Computed values

pristine InP(110), reaction As4(g) → As4* (adsorption of a growth species), simulation cell of area 1.47 nm²; r2SCAN+rVV10 (remark: not checked against measurements); adsorption energy, negative when bound -0.84 eV
single H2 molecule on a pristine free-standing 1H-MoS2 monolayer; HSE06-D3(BJ) on r2SCAN+rVV10 geometries (remark: r2SCAN+rVV10 missed its lab check on the few such cases measured); physisorption energy (negative if bound) -0.071 eV
surface-bound atomic fluorine on copper (100), fluorine coverage of 1.7 nm⁻², most stable position; RPBE on rescaled rev-vdW-DF2 geometries (remark: the same calculation in rev-vdW-DF2 missed its lab check on pure metals; has an imaginary mode, so a lower structure may lie near); F adsorption energy relative to gas-phase HF − ½ H2, negative when exothermic -0.16 eV
one Ar atom on free-standing graphene with a divacancy whose 4 rim atoms each carry one H; RPBE-D3(0) on r2SCAN+rVV10 geometries (remark: r2SCAN+rVV10 missed its lab check on the few such cases measured); physisorption energy (negative if bound) -0.111 eV
surface-bound atomic sulfur on molybdenum (100), sulfur coverage of 1.3 nm⁻², most stable position; r2SCAN+rVV10 on rescaled rev-vdW-DF2 geometries (remark: the same calculation in rev-vdW-DF2 missed its lab check on pure metals); E_ads(S) vs. H2S(g) − H2(g) (exothermic if < 0) -3.46 eV
atomic phosphorus on the (111) surface of ferromagnetic nickel, phosphorus coverage of 2.1 nm⁻², most stable position; r2SCAN+rVV10 on rescaled rev-vdW-DF2 geometries (remark: the same calculation in rev-vdW-DF2 missed its lab check on pure metals); P adsorbate formation energy relative to PH3(g) less 3/2 H2(g) (negative means exothermic) -1.55 eV
clean (110) surface of InAs, reaction P2(g) → P2* (adsorption of a growth species), surface supercell of 1.57 nm²; ωB97M-V//r2SCAN+rVV10 (remark: not checked against measurements); adsorption energy (negative values indicate binding) -0.48 eV
S adatom on the mixed Si/Ti-terminated Ti5Si3(0001) surface, sulfur coverage of 2.1 nm⁻², most stable position; BEEF-vdW on rescaled rev-vdW-DF2 geometries (remark: the same calculation in rev-vdW-DF2 missed its lab check on pure metals); E_ads(S) vs. H2S(g) − H2(g) (exothermic if < 0) -3.00 eV